{"formula": "Ta₂AlB₆", "sg": "P6/mmm", "xc": "r²SCAN", "perceptual lightness L*": 80, "CIELAB a* (+ red, − green)": -1, "colour coordinate b*": 4, "chroma in the CIE L*a*b* colour space": 5}
{"formula": "HfTa₃N₆", "sg": "P2₁/m", "xc": "r²SCAN", "absorption cross section per unit volume of a small sphere in water from 400 to 700 nm [μm²/μm³]": 6.3, "absorption cross section per unit volume of a small sphere in water from 700 to 1350 nm [μm²/μm³]": 6.6}
{"formula": "ZrAu₅", "sg": "C2/m", "xc": "r²SCAN", "real part of the dielectric function at 633 nm": 3.6, "imaginary permittivity ε″ at 633 nm": 14}
{"formula": "CaRuIrSi₂", "sg": "I4̄m2", "xc": "r²SCAN", "modulus of rigidity [GPa]": 85.2, "modulus of elasticity in tension [GPa]": 212, "Poisson ratio (ν)": 0.24, "mass density [g/cm^3]": 7.71, "bulk modulus −V(∂P/∂V) [GPa]": 135, "A^U": 0.35}
{"formula": "SrCuCmS₃", "sg": "Cmcm", "xc": "r²SCAN", "first-neighbor distance r(Cu–S) [Å]": 2.32, "nearest-neighbour distance d(Cm–S) [Å]": 2.79, "first-neighbor distance r(Sr–S) [Å]": 3.00}
{"formula": "ordered Hf₀.₇₅Zr₀.₂₅", "sg": "Pmm2", "xc": "r²SCAN", "11 component of the elastic stiffness tensor in Voigt notation [GPa]": 184, "12 component of the elastic stiffness tensor in Voigt notation [GPa]": 65.1, "13 component of the elastic stiffness tensor in Voigt notation [GPa]": 69.8, "22 component of the elastic stiffness tensor in Voigt notation [GPa]": 194, "23 component of the elastic stiffness tensor in Voigt notation [GPa]": 64.8, "33 component of the elastic stiffness tensor in Voigt notation [GPa]": 183}
{"formula": "CaB₂Se₆", "sg": "Cmce", "xc": "r²SCAN+rVV10", "modulus of rigidity [GPa]": 13.2, "modulus of elasticity in tension [GPa]": 34.2, "Poisson ratio (ν)": 0.30, "mass density [g/cm^3]": 4.22, "bulk modulus −V(∂P/∂V) [GPa]": 23.4, "A^U": 2.6}
{"formula": "Co₂Mn₃Fe(PO₄)₆", "sg": "P1", "xc": "r²SCAN+U", "11 component of the elastic stiffness tensor in Voigt notation [GPa]": 219, "12 component of the elastic stiffness tensor in Voigt notation [GPa]": 118, "13 component of the elastic stiffness tensor in Voigt notation [GPa]": 108, "22 component of the elastic stiffness tensor in Voigt notation [GPa]": 225, "23 component of the elastic stiffness tensor in Voigt notation [GPa]": 106, "33 component of the elastic stiffness tensor in Voigt notation [GPa]": 234}